Computed values

Crystal; System; Theory; Remark; Solute segregation energy from a bulk interstitial position in CuAl₂ (negative for binding) [eV]
interstitial F at the coincidence interface of Al-terminated θ-CuAl2(001) with Ti(0001); lowest-energy interstitial site, 1 solute atom per 1.08 nm², 3:15 surface-cell match, 15° rotation, Ti strains of 0.1% and -3.6%; r2SCAN; "not checked against measurements; an idealized interface, with no sites tried inside the Ti; the partner has distorted; may depend strongly on the coverage; the host has moments that may be an artifact; the interface was relaxed in a higher electronic state"; -0.66